Rb2Te3U [C2/m, monoclinic] | r2SCAN+rVV10 | a-axis electron effective mass 4.3 m₀ | conduction-band effective mass along b 6.2 m₀
CsCo2AsBr8 [R-3] | r2SCAN+U+rVV10 | effective mass of electrons in the (001) plane 7.7 m₀
BaCd2H8K2 [R-3m, rhombohedral] | r2SCAN | effective mass of electrons in the (001) plane 0.61 m₀ | electron m* (∥ c) 5.1 m₀
C10H12N2O2 [P21] | r2SCAN+rVV10 | conduction-band effective mass along b 9.8 m₀ | electron effective mass at 3° from the a axis 14 m₀
Sr2LaAgSe4 [P2/m] | r2SCAN+rVV10 | m_e* along [101] 0.36 m₀ | conduction-band effective mass along b 0.36 m₀ | m_e* along [10−1] 5.9 m₀
CrF6InV [P312, trigonal] | r2SCAN+U | effective mass of electrons in the (001) plane 3.4 m₀ | electron m* (∥ c) 2.2 m₀
LiCdSBr [P3m1] | r2SCAN+rVV10 | effective mass of electrons in the (001) plane 0.20 m₀ | electron m* (∥ c) 0.36 m₀
Ca2Hf3O8 [C2/m, monoclinic] | r2SCAN | m_e* at 7° from c 0.65 m₀ | conduction-band effective mass along b 1.0 m₀ | m_e* at 7° from the (100) plane normal 2.4 m₀
CuScTe5Y2 [Cmc21, orthorhombic] | r2SCAN+rVV10 | a-axis electron effective mass 0.32 m₀ | electron m* (∥ c) 0.53 m₀ | conduction-band effective mass along b 0.59 m₀
As2NaO8Ta [C2/m, monoclinic] | r2SCAN | conduction-band effective mass along b 0.55 m₀ | a-axis electron effective mass 0.90 m₀
olivine LiMgO4P | r2SCAN | conduction-band effective mass along b 0.51 m₀ | a-axis electron effective mass 0.51 m₀ | electron m* (∥ c) 0.55 m₀
AgPd2S3 [P-3m1, trigonal] | r2SCAN | effective mass of electrons in the (001) plane 0.15 m₀ | electron m* (∥ c) 0.90 m₀
Br5LiMnTl2 [Cmc21, orthorhombic] | r2SCAN+U+rVV10 | a-axis electron effective mass 0.39 m₀ | electron m* (∥ c) 0.57 m₀ | conduction-band effective mass along b 11 m₀
Zn3(AsO4)2 [C2/c] | r2SCAN | conduction-band effective mass along b 0.35 m₀ | electron effective mass at 11° from the a axis 0.36 m₀ | electron effective mass in a direction tilted 11 degrees from the perpendicular to the ab plane 0.40 m₀
Cs2KAu3As2 [R-3m] | r2SCAN+rVV10 | effective mass of electrons in the (001) plane 0.51 m₀ | electron m* (∥ c) 1.7 m₀
Ba3S6TlU [R-3c, rhombohedral] | r2SCAN+rVV10 | effective mass of electrons in the (001) plane 5.2 m₀ | electron m* (∥ c) 3.8 m₀
Rb2U3ZrO12 [R-3m] | r2SCAN | effective mass of electrons in the (001) plane 11 m₀
F5RbTl4 [I4/m, tetragonal] | r2SCAN | effective mass of electrons in the (001) plane 1.1 m₀ | electron m* (∥ c) 0.50 m₀
C6H16O4SSn [P-1, triclinic] | r2SCAN+rVV10 | m_e* at 12° from the (100) plane normal 0.76 m₀ | electron effective mass at 17° from [011] 0.99 m₀ | electron effective mass at 14° from [01−1] 1.0 m₀
CaCdF6Na2 [P21/c, monoclinic] | r2SCAN | electron effective mass in a direction tilted 7 degrees from the perpendicular to the ab plane 0.61 m₀ | effective electron mass m*_e (⊥ to that direction) 0.60 m₀
CaAl2Si3O10·2H2O [Cc] | r2SCAN | electron effective mass in a direction tilted 2 degrees from the perpendicular to the ab plane 0.52 m₀ | effective electron mass m*_e (⊥ to that direction) 0.53 m₀
CsF6HfRb [P-31c, trigonal] | r2SCAN | effective mass of electrons in the (001) plane 0.61 m₀ | electron m* (∥ c) 0.54 m₀
La2O6W [P212121, orthorhombic] | r2SCAN | conduction-band effective mass along b 2.2 m₀ | a-axis electron effective mass 3.5 m₀ | electron m* (∥ c) 6.7 m₀
C12H16CuN4O4 [P21/c, monoclinic] | r2SCAN+rVV10 | a-axis electron effective mass 25 m₀
Mg2InOsO6 [R3] | r2SCAN | effective mass of electrons in the (001) plane 1.9 m₀ | electron m* (∥ c) 2.8 m₀
CsRb2Au3P2 [R-3m] | r2SCAN+rVV10 | effective mass of electrons in the (001) plane 0.32 m₀ | electron m* (∥ c) 0.41 m₀
Bi5ClSr8 [I-4, tetragonal] | r2SCAN+rVV10 | effective mass of electrons in the (001) plane 0.19 m₀ | electron m* (∥ c) 0.12 m₀
AmK6O6 [R-3, rhombohedral] | r2SCAN | effective mass of electrons in the (001) plane 24 m₀ | electron m* (∥ c) 43 m₀
BaBr6HgPa [P-31c, trigonal] | r2SCAN+rVV10 | effective mass of electrons in the (001) plane 26 m₀
AsGeP [C2, monoclinic] | r2SCAN+rVV10 | m_e* at 9° from c 0.37 m₀ | conduction-band effective mass along b 0.38 m₀ | m_e* at 9° from the (100) plane normal 0.75 m₀
NaCaAs [Pnma] | r2SCAN | conduction-band effective mass along b 0.21 m₀ | electron m* (∥ c) 0.25 m₀ | a-axis electron effective mass 0.35 m₀
I5Rb4Tl [Immm, orthorhombic] | r2SCAN+rVV10 | conduction-band effective mass along b 0.19 m₀ | a-axis electron effective mass 2.6 m₀